r²SCAN+rVV10 predicts that glassy hafnium tantalum oxide (Hf$_{0.71}$Ta$_{0.29}$O$_{2.145}$) (remark: a learned potential made the glass) has a harmonic c$_{V}$ at 100 K of 0.117 J/g·K, a harmonic c$_{V}$ at 150 K of 0.173 J/g·K, a harmonic c$_{V}$ at 200 K of 0.217 J/g·K, a harmonic c$_{V}$ at 250 K of 0.251 J/g·K, a harmonic c$_{V}$ at room temperature of 0.275 J/g·K and a harmonic c$_{V}$ at 400 K of 0.307 J/g·K.
r²SCAN+rVV10 predicts that glassy IGTO (Ga:In:Sn = 37:32:31) (remark: a learned potential made the glass) has an ε$_{∞}$ of 4.09 and a static relative permittivity of 14.0.
r²SCAN+rVV10 gives glassy Al-Hf-O (cation ratio Al:Hf = 82:18) (remark: a learned potential made the glass) an average Al Born effective charge Z* of 2.85 e, an average Hf Born effective charge Z* of 4.58 e and an average O Born effective charge Z* of -1.98 e.
HSE06 hybrid DFT predicts that electrons trapped by the film itself in glassy HfSiO$_{4}$ (remark: this method missed its lab check; a learned potential made the glass; often inside a band) has a 1σ site-to-site variation in the vertical trap level above E$_{V}$, charge state change -1 to -2 of 0.16 eV.
r2SCAN meta-GGA gives glassy Ni-Si-B (34 at.% Si and 12 at.% B, balance Ni) (remark: a learned potential made the glass) a Kubo-Greenwood resistivity at room temperature of 195 micro-ohm cm.
r2SCAN meta-GGA gives glassy Zn-Hf-O (cation ratio Zn:Hf = 80:20) (remark: a learned potential made the glass) a static relative permittivity of 14.873.
r²SCAN+rVV10 gives amorphous Si66Ti25Sr9 oxide (remark: a learned potential made the glass) a volumetric mass density of 2.77 g/cm³.
r²SCAN with HSE06's shift predicts that glassy Se-Ge (5 at.% Ge, balance Se) (remark: a learned potential made the glass) has an optical constant n at 1550 nm of 2.599.
HSE06 hybrid DFT gives a substitutional Ti impurity at the Ge site in glassy GeO$_{2}$ (remark: this method missed its lab check; a learned potential made the glass; only 3 of 6 sites gave a value) a 1σ site-to-site variation in the vertical trap level above E$_{V}$, charge state change -2 to -1 of 0.35 eV.
r2SCAN meta-GGA gives glassy Hf-Ti-Zr-O (cation ratio Hf:Ti:Zr = 60:26:14) (remark: a learned potential made the glass) a static relative permittivity of 20.869.
r2SCAN meta-GGA predicts that amorphous Ni60Nb40 (remark: a learned potential made the glass; this method failed its lab check) has a total thermal conductivity k (100 K) of 2.33 W/(m K), a total thermal conductivity k (150 K) of 3.31 W/(m K), a total thermal conductivity k (200 K) of 4.23 W/(m K), a total thermal conductivity k (250 K) of 5.12 W/(m K), a total thermal conductivity k (400 K) of 7.75 W/(m K) and a total thermal conductivity k (500 K) of 9.51 W/(m K).
r²SCAN+rVV10 gives glassy aluminum hafnium lanthanum oxide (Al$_{0.65}$Hf$_{0.19}$La$_{0.16}$O$_{1.595}$) (remark: a learned potential made the glass) an average Al Born effective charge Z* of 2.82 e, an average Hf Born effective charge Z* of 4.61 e, an average La Born effective charge Z* of 4.01 e and an average O Born effective charge Z* of -2.10 e.
r²SCAN+rVV10 predicts that glassy ITZO (Sn:In:Zn = 59:36:5) (remark: a learned potential made the glass) has a mass per unit volume of 6.635 g/cm³, an elastic modulus of 114.879 GPa, an average cation coordination number of 5.745, a bond length averaged over all bonds of 2.097 angstrom and an energy of formation of -1.757 eV per atom.
r2SCAN meta-GGA predicts that melt-quenched amorphous Ta-Ti-B (34 at.% Ti and 17 at.% B, balance Ta) (remark: a learned potential made the glass; not converged) has a Seebeck coefficient S at room temperature of 4.2 uV/K.
r2SCAN meta-GGA predicts that amorphous Fe76B13Zr11 (remark: a learned potential made the glass; this method failed its lab check) has a κ$_{L}$(300 K) of 0.86 W/(m K).
r²SCAN+rVV10 gives glassy GeS$_{3}$ (remark: a learned potential made the glass) a volumetric mass density of 2.47 g/cm³.